Computed values

bare W(110) versus amorphous SiO2 with 4.1 OH per nm², initial uptake of bis(cyclopentadienyl)dimethylhafnium after the inhibitor aniline (100 Pa; a layer with a one-molecule gap in each cell wherever it stays), precursor at 10 Pa; transition-state theory on optB88-vdW//r2SCAN+rVV10 (no better than guessing on published processes) (remark: r2SCAN+rVV10 missed its lab check on sticking probabilities; first steps on ideal surfaces, not a film's selectivity; one patch of a glass that a learned potential made; the limits are for a further step that takes 1 s or no time; the slab has a lower form; this approach missed its lab check on selectivity; uptake on W(110) is rough); lower bound on the base-10 logarithm of the uptake rate on W(110) relative to SiO2 at 150 °C -10.3; lower bound on the base-10 logarithm of the uptake rate on W(110) relative to SiO2 at 250 °C -12.2; lower bound on the base-10 logarithm of the uptake rate on W(110) relative to SiO2 at 350 °C -13.5; upper bound on log10 of the uptake-rate ratio, W(110) to SiO2, at 150 °C 0.0; upper bound on log10 of the uptake-rate ratio, W(110) to SiO2, at 250 °C -0.1; upper bound on log10 of the uptake-rate ratio, W(110) to SiO2, at 350 °C -0.6